With r2SCAN+rVV10, we obtain for a substrate-free ZrO2 film with a thickness of 4 cation layers, cut parallel to the (100) plane of the polar Pca21 crystal (uncapped clean surfaces, c-axis polar) (remark: not checked against measurements; it may have no barrier to the lower form; only metastable) an interplanar spacing of cation planes 1 and 2, indexed from the surface with the higher vacuum energy level of 2.559 Å, an interplanar spacing of cation planes 2 and 3, indexed from the surface with the higher vacuum energy level of 2.665 Å and an interplanar spacing of cation planes 3 and 4, indexed from the surface with the higher vacuum energy level of 2.671 Å.